DFT-r2SCAN predicts that SrMgAu10 (Pmmm) has a mean Bader basin volume (Sr) of 19.0 Å³, a mean Bader basin volume (Mg) of 9.0 Å³ and a mean Bader basin volume (Au) of 22.0 Å³.
DFT-r2SCAN predicts that Mg₈In₂Ga₃ (Cmmm, #65) has a mean Bader basin volume (Mg) of 8.6 Å³, a mean Bader basin volume (In) of 54.3 Å³ and a mean Bader basin volume (Ga) of 40.3 Å³.
DFT-r2SCAN predicts that Ba₂WN₃ (P-1, #2) has a mean Bader basin volume (Ba) of 25.5 Å³, a mean Bader basin volume (W) of 13.9 Å³ and a mean Bader basin volume (N) of 17.8 Å³.
DFT-r2SCAN predicts that FrAcO₂ (P6₃/mmc, #194) has a mean Bader basin volume (Fr) of 36.1 Å³, a mean Bader basin volume (Ac) of 23.0 Å³ and a mean Bader basin volume (O) of 17.5 Å³.
r²SCAN+rVV10 gives Pb₃SbBr₃ (P2₁/m, #11) a mean Bader basin volume (Pb) of 28.0 Å³, a mean Bader basin volume (Sb) of 37.4 Å³ and a mean Bader basin volume (Br) of 38.5 Å³.
DFT-r2SCAN predicts that Mg₈Rh₂Ir (C2/m, #12) has a mean Bader basin volume (Mg) of 6.6 Å³, a mean Bader basin volume (Rh) of 43.2 Å³ and a mean Bader basin volume (Ir) of 49.5 Å³.
DFT-r2SCAN predicts that Y₂Cu₂Bi (P4/mbm, #127) has a mean Bader basin volume (Y) of 16.7 Å³, a mean Bader basin volume (Cu) of 21.2 Å³ and a mean Bader basin volume (Bi) of 33.9 Å³.
r²SCAN+U predicts that BaCoP₂O₇ (P2₁/c, #14) has a mean Bader basin volume (Ba) of 23.5 Å³, a mean Bader basin volume (Co) of 10.8 Å³, a mean Bader basin volume (P) of 2.8 Å³ and a mean Bader basin volume (O) of 15.5 Å³.
DFT-r2SCAN gives Ba₅In₆ (P-6m2, #187) a mean Bader basin volume (Ba) of 33.5 Å³ and a mean Bader basin volume (In) of 40.1 Å³.
DFT-r2SCAN predicts that La₄Pd₃Zn (Pmm2, #25) has a mean Bader basin volume (La) of 24.7 Å³, a mean Bader basin volume (Pd) of 28.4 Å³ and a mean Bader basin volume (Zn) of 25.4 Å³.
r²SCAN+rVV10 predicts that K₄La₃ScS₈ (R-3m, #166) has a mean Bader basin volume (K) of 21.3 Å³, a mean Bader basin volume (La) of 21.2 Å³, a mean Bader basin volume (Sc) of 11.0 Å³ and a mean Bader basin volume (S) of 34.5 Å³.
r²SCAN+rVV10 predicts that TcH3C2O2Cl2 (P-1) has a mean Bader basin volume (Tc) of 12.9 Å³, a mean Bader basin volume (H) of 6.2 Å³, a mean Bader basin volume (C) of 7.5 Å³, a mean Bader basin volume (O) of 14.6 Å³ and a mean Bader basin volume (Cl) of 29.0 Å³.